Computed values

When the (0001) surface of Hf2ZnN (P63/mmc) is calculated with RPBE (remark: on the Hf side of (0001), with the saddle 1.33 eV below the gas), the DFT-RPBE CO dissociation barrier starting from the gas-phase molecule is 0.00 eV.
When the (11-21) surface of HfPtAl (P-62m) is calculated with RPBE (remark: on the PtAl side of (11−21), with the saddle 0.39 eV below the gas), the DFT-RPBE CO dissociation barrier starting from the gas-phase molecule is 0.00 eV.